First-principles data

| compound | symmetry | method | energy of mixing from Sn2GeSiO8 and Hf2GeSiO8 in the I-4 structure [meV/atom] |
|---|---|---|---|
| HfSnGeSiO8 | C2 | SevenNet-l3i5 (machine-learned potential) | -3.126 |